DFT results

Si (silicon) [Fd-3m], Ag interstitial at the 30° Shockley partial dislocation, Burgers vector 1/6⟨112⟩, line along ⟨110⟩, glide plane (111), core structure: glide set, with its core atoms paired along the line, one defect per 15.4 Å of line
functional: DFT-r2SCAN
remark: not checked against measurements
transition level above the bulk valence band (+1/0, at the core): 0.61 eV

SiC (silicon carbide) [P63mc], B substituting for C at the Si-core basal-plane 30° Shockley partial, 4H polytype, Burgers vector 1/3⟨1-100⟩, line along ⟨11-20⟩, glide plane (0001), core structure: glide set, with its core atoms paired along the line, one defect per 12.3 Å of line
functional: DFT-r2SCAN
remark: not checked against measurements
transition level above the bulk valence band (+1/-1, at the core): 0.98 eV
transition level above the bulk valence band (0/-1, in the bulk): 0.35 eV

GaAs [F-43m], Zn on Ga's site at the Ga core of the 30° Shockley partial, Burgers vector 1/6⟨112⟩, line along ⟨110⟩, glide plane (111), core structure: glide set, with its core atoms paired along the line, one defect per 16.0 Å of line
functional: DFT-r2SCAN
remark: not checked against measurements; includes the potential of a charged line, which depends on the cell
transition level above the bulk valence band (+1/-1, at the core): 0.57 eV